With r²SCAN+U, we obtain for KBaUO4 (space group I4mm) a me* (DOS) of 5.4 m_0, a Nc at 300 K of 3.2e+20 cm^-3, an energy distance to the next-lowest conduction band with the same spin orientation of 0.00 eV, a valence band DOS mass of 33 m_0, a Nv at 300 K of 4.7e+21 cm^-3 and a separation of the two highest valence bands in the VBM spin channel of 1.19 eV.
With r2SCAN, we obtain for V3Ni6Al (space group P21/m) a 3d orbital population per V atom (occupied states) of 4.0, a vanadium 3d band centre (filled states only, Fermi level at zero) of -2.14 eV, a 3d orbital population per Ni atom (occupied states) of 8.8, a nickel 3d band centre (filled states only, Fermi level at zero) of -2.35 eV, a 3p orbital population per Al atom (occupied states) of 2.6 and an aluminum 3p band centre (filled states only, Fermi level at zero) of -4.33 eV.